AuV4C2P in P-6m2
functional: DFT-PBEsol
softest optical mode frequency at q = 0 (negative if unstable): 78.25 cm⁻¹
e-ph resistivity at room temperature (I ∥ ab): 36.77 μΩ-cm
c-axis electron-phonon resistivity at room temperature: 34.18 μΩ-cm
electron-phonon coupling constant λ: 0.398
mean free path of electrons at room temperature: 3.934 nm

LaMg2Sr in P4/mmm
functional: vdW-DF3-opt2
average volume per atom: 33 Å³/atom

Cu7Ge in Fm-3m, applied [110]–[001] shear of +2.25%
functional: DFT-PBEsol
DOS near E_F (about ±0.2 eV): 0.278 states/eV per atom
strain energy: 1.701 meV atom⁻¹
τ: 2.031 GPa

AgMgNaF6 in P312, in the unit cell of NaMgCuF6
functional: DFT-HSE06
remark: doubtful: the cells may be in different spin or electronic states, so their differences needn't come from the stated change
calculated energy band gap: 0.0 eV

ZnCdMg2S4 in Cm
functional: DFT-r2SCAN
mean bond length between the S site and its 4 nearest neighbours: 2.448 Å

LiNaRbP in R3m
functional: PET-OMat-S (machine-learned potential)
elastic stiffness constant C44: 2.84 GPa
ν_VRH: 0.281
longitudinal acoustic velocity (polycrystalline average): 3.523 km/s
aggregate shear-wave velocity V_S: 1.944 km/s
elastic Debye temperature θ_D: 210.0 K

Ni2Te in Cmcm
functional: rVV10
remark: without LO-TO splitting
highest optical phonon frequency at Γ: 255 cm⁻¹

Na6K3As2P in Immm, ε_biax = +3% in the (010) plane
functional: r2SCAN-L
calculated min. direct gap: 0.874 eV